First-principles data

At the r²SCAN level, Cu6AuZn2 (#12) shows a L* (CIELAB colour) of 89, a CIE 1976 a* coordinate of 5, a b* of 23 and a C*_ab of 24.
According to r²SCAN, Hf2TiZnN (#123) has a L* (CIELAB colour) of 75, a CIE 1976 a* coordinate of 2, a b* of -3 and a C*_ab of 3.
According to r²SCAN, Ti4Nb2In2C (#139) has a L* (CIELAB colour) of 77, a CIE 1976 a* coordinate of 0.00, a b* of -1 and a C*_ab of 1.
According to r²SCAN, Mg2IrSi2 (#127) has a L* (CIELAB colour) of 71, a CIE 1976 a* coordinate of 0.00, a b* of -2 and a C*_ab of 2.
At the r²SCAN level, LaNi9Si2 (#141) shows a L* (CIELAB colour) of 84, a CIE 1976 a* coordinate of -1, a b* of 5 and a C*_ab of 5.
According to r²SCAN, Ti4PTe5 (#12) has a L* (CIELAB colour) of 68, a CIE 1976 a* coordinate of 5, a b* of -2 and a C*_ab of 6.
At the r²SCAN level, Y2Ni2Zn3 (#12) shows a L* (CIELAB colour) of 78, a CIE 1976 a* coordinate of 2, a b* of 1 and a C*_ab of 2.
According to r²SCAN, HfAuZn (#194) has a L* (CIELAB colour) of 77, a CIE 1976 a* coordinate of -2, a b* of 3 and a C*_ab of 4.
At the r²SCAN level, Sc2IrAl3 (R-3m) shows a L* (CIELAB colour) of 80, a CIE 1976 a* coordinate of -3, a b* of 14 and a C*_ab of 15.
At the r²SCAN level, Y3Mg3PtCuAu (#174) shows a L* (CIELAB colour) of 83, a CIE 1976 a* coordinate of -2, a b* of 5 and a C*_ab of 6.
At the r²SCAN level, Mn2SiB2 (#65) shows a L* (CIELAB colour) of 76, a CIE 1976 a* coordinate of -1, a b* of 6 and a C*_ab of 6.
At the r²SCAN level, YZnGa3 (C2) shows a L* (CIELAB colour) of 81, a CIE 1976 a* coordinate of 1, a b* of 0.00 and a C*_ab of 1.